Simulation summary

HSE06 hybrid DFT gives CePu2PN5 (space group I4/mcm) a theoretical minimum direct band gap of 0.78 eV.
r2SCAN+U+rVV10 predicts that Tl4CoBr6 (space group Cc) has a volume per atom of 33.7 Å³/atom.
r2SCAN meta-GGA gives MnNi3Ge2 (space group P63/mmc) a N_3d(EF) of Mn in states/(eV·Mn atom) of 0.52, a N_3d(EF) of Ni in states/(eV·Ni atom) of 0.61, a N_4s(EF) of Ge in states/(eV·Ge atom) of 0.088 and a N_4p(EF) of Ge in states/(eV·Ge atom) of 0.29.
r2SCAN meta-GGA gives SrPdZnGa (space group R3m) a daylight transmittance of a 10 nm film of 48 %, a width of the hyperbolic region of 0.12 eV and a mean imaginary part of the interband dielectric function from 800 to 2500 nm of 31.
r2SCAN meta-GGA gives K3Ca2SbO6 (space group C2/m) a distance between the nearest antimony and oxygen atoms of 2.04 Å, a distance between the nearest calcium and oxygen atoms of 2.37 Å and a distance between the nearest potassium and oxygen atoms of 2.66 Å.
r2SCAN meta-GGA gives Mn31Si12 (space group P321) a volume per atom of 13.1 Å³/atom.
HSE06 hybrid DFT predicts that RbYGeS4 (space group P2_1/m) has a theoretical minimum direct band gap of 3.26 eV and a theoretical band gap with SOC of 3.14 eV.
r2SCAN meta-GGA gives Mn2Ge (space group I4/mmm) a real dielectric function ε1(633 nm) of 0.18 and an ε2 at 633 nm of 23.
r2SCAN meta-GGA gives Mg2NbPd3 (space group P4/mmm) a volume per atom of 15.8 Å³/atom.
r2SCAN meta-GGA predicts that ScMoMn (space group Imma) has a volume per atom of 16.9 Å³/atom.
r2SCAN meta-GGA predicts that K2Li2ThS4 (space group C2/m) has a theoretical Eg of 3.05 eV.
r2SCAN meta-GGA predicts that Ti4Fe3Pt (space group P4/mmm) has a saturation magnetic polarisation Js of 0.18 T and a spin polarization at the Fermi level of 20 %.